DFT results

According to HSE06 hybrid DFT, Ti3W intermetallic [Cmcm, No. 63] has a calculated band gap of 0.00 eV. According to DFT-LDA, La3Y12Sc intermetallic [P4/mmm, No. 123] has a density of states within about 0.4 eV of the Fermi level of 1.650 states/eV per atom. At the GGA-PBEsol level, RuIrCo3 intermetallic [Imm2, No. 44] shows an energy of formation of 0.09 eV per atom. At the r2SCAN meta-GGA level, a Ti substitutional on vanadium (Ti_V) in Mg2VO4 (magnesium vanadium oxide) [Fd-3m, No. 227] (1-in-4 replacement) shows a substitution energy of -2.42 eV. At the evGW0@PBEsol level, a nanosheet of Ga2SeS [Pmn21, No. 31] (1L nanosheet) shows a calculated band gap of 3.92 eV. At the HSE06 hybrid DFT level, silver indium sulfide [Pmn21, No. 31] shows a density of states within about 0.4 eV of the Fermi level of 0.026 states/eV per atom. According to BEEF-vdW, the (001) surface of Sr2Pt2Al3 [C2/m] (19.4 Å film) has a density of states within about 0.2 eV of the Fermi level of 0.418 states/eV per atom. At the r2SCAN meta-GGA level, a Co substitutional on Hg (CoHg) in hexagonal mercuric oxide (1-in-12 replacement) (remark: doubtful: it includes the strain energy of another functional's geometry) shows a substitution energy of -0.80 eV. At the vdW-DF-C09 level, a nanosheet of GeRhTe3 shows an ionization potential of 4.94 eV. According to HSE06 hybrid DFT, the (010) face of Zr2Co2Al intermetallic [Immm, No. 71] (slab thickness = 15.6 Å) (remark: doubtful: it includes the strain energy of another functional's geometry) has a surface energy of 2.16 J/m². According to r2SCAN meta-GGA, a neutral C-on-N antisite (C_N) (site 3 of 3) in Ti4V2C3N3 [P3m1, No. 156] (48-atom supercell, referenced to the pure elements) has a defect formation energy of 1.40 eV. At the r2SCAN meta-GGA level, an In substitutional on Pd (InPd) in PtPdNi6 intermetallic [P4/mmm, No. 123] (1-in-4 replacement) shows a lattice constant a of 3.630 Å, a lattice constant c of 7.262 Å, a mean distance from the doped site to its 12 nearest neighbours of 2.600 Å and a change in volume per atom of 1.170 %.